Q: What does r2SCAN+rVV10 give for a lone Si adatom on TiN(111) with O filling all the sites that the next N layer would occupy (remark: an idealized termination)?
A: The d_min(adatom–O) at the lowest-energy adsorption site is 1.84 Å, the h_ad at the global-minimum site (zero at the clean surface's outermost atom) is 1.23 Å, the Bader charge q in the most favorable site is 1.80 e and the Hirshfeld spin moment (absolute value) of the adsorbed atom at its global-minimum adsorption site is 0.00 Bohr magnetons.

Task: estimate the rev-vdW-DF2 result for a Cu monomer on bare RuO2(110).
Answer: d_min(adatom–O) at the lowest-energy adsorption site 1.86 Å, h_ad at the global-minimum site (zero at the clean surface's outermost atom) 0.99 Å, Bader charge q in the most favorable site 0.49 e and Hirshfeld spin moment (absolute value) of the adsorbed atom at its global-minimum adsorption site 0.00 Bohr magnetons

Q: What does r2SCAN+rVV10 give for a single Rh adatom on bare wurtzite ZnO(10-10)?
A: The nearest-neighbour distance to O at the saddle point for the most facile hop is 1.99 Å, the adatom height at the transition state of the easiest hop, relative to the clean surface's outermost atom is 1.81 Å, the net atomic charge from Bader analysis at the saddle of the easiest hop is 0.16 e and the absolute Hirshfeld spin moment of the adatom at the saddle point of the easiest hop is 1.07 Bohr magnetons.

Task: estimate the r2SCAN+rVV10 result for a single Ru adatom on Ru(0001) at an O coverage of 0.25 ML (remark: the adatom is metastable, as it's lower once it enters or rearranges the surface; the slab's magnetism may be an artefact; the added element's arrangement is assumed).
Answer: d_min(adatom–O) at the lowest-energy adsorption site 1.83 Å, h_ad at the global-minimum site (zero at the clean surface's outermost atom) 0.59 Å, Bader charge q in the most favorable site 0.39 e and Hirshfeld spin moment (absolute value) of the adsorbed atom at its global-minimum adsorption site 0.00 Bohr magnetons

Task: estimate the r2SCAN+rVV10 result for an isolated Cu atom adsorbed on the clean α-Al2O3(0001) surface.
Answer: nearest-neighbour distance to O at the saddle point for the most facile hop 2.13 Å, adatom height at the transition state of the easiest hop, relative to the clean surface's outermost atom 1.64 Å, net atomic charge from Bader analysis at the saddle of the easiest hop 0.02 e and absolute Hirshfeld spin moment of the adatom at the saddle point of the easiest hop 0.61 Bohr magnetons

Q: What does r2SCAN+rVV10 give for a single Cu adatom on bare rutile TiO2(110) (remark: may depend on the cell and k-mesh; depends on the slab's thickness)?
A: The nearest-neighbour distance to O at the saddle point for the most facile hop is 1.90 Å, the adatom height at the transition state of the easiest hop, relative to the clean surface's outermost atom is 0.56 Å, the net atomic charge from Bader analysis at the saddle of the easiest hop is 0.76 e and the absolute Hirshfeld spin moment of the adatom at the saddle point of the easiest hop is 0.00 Bohr magnetons.

Q: What does r2SCAN+rVV10 give for a single Rh adatom on bare MgO(100)?
A: The nearest-neighbour distance to O at the saddle point for the most facile hop is 2.34 Å, the adatom height at the transition state of the easiest hop, relative to the clean surface's outermost atom is 1.87 Å, the net atomic charge from Bader analysis at the saddle of the easiest hop is -0.21 e and the absolute Hirshfeld spin moment of the adatom at the saddle point of the easiest hop is 1.00 Bohr magnetons.

Task: estimate the PBEsol result for a single Rh adatom on Rh(111) at an O coverage of 0.25 ML (remark: the added element's arrangement is assumed).
Answer: d_min(adatom–O) at the lowest-energy adsorption site 1.97 Å, h_ad at the global-minimum site (zero at the clean surface's outermost atom) 0.66 Å, Bader charge q in the most favorable site 0.57 e and Hirshfeld spin moment (absolute value) of the adsorbed atom at its global-minimum adsorption site 0.00 Bohr magnetons